amorphous InGaZnO4, In atom (bonded to 5 O and 1 H; to 6 O without the defect; 2.11 Å from the defect) at an O vacancy holding one H (charge +1; as H on metal; the missing O was bonded to 3 In and 1 Ga; nearest metals Ga at 1.9 Å, In at 2.2 Å, In at 2.4 Å, In at 2.6 Å and Ga at 3.6 Å) | LAK on r2SCAN geometries (remark: such values missed their lab check, which had only other elements; a learned potential made the glass) | ¹¹⁵In nuclear quadrupole coupling constant (C_Q) 181 MHz